Simulation summary

Within HSE06, Ge₂SiO₆ (C2) is found to have a calculated band gap Eg of 6.11 eV.
Tl₂CdGeTe₄ (I4̄2m) was studied in HSE06, where its calculated band gap Eg equals 0.94 eV.
Within r2SCAN, Na₇Re₂N₇ (P1̄) is found to have a calculated band gap Eg of 1.83 eV.
Within HSE06, CsRb2P (Fm-3m) is found to have a calculated band gap Eg of 1.74 eV.